r²SCAN gives Bi substituting for Se in TlAuSe in C2/m (1 in 12) a mean density of states in a window of roughly ±0.4 eV centred on EF of 0.109 states/eV per atom.